* GaAlO3 [R-3], (10-11) surface, 4.0 Å film: HSE06@PBE ionization potential 7.51 eV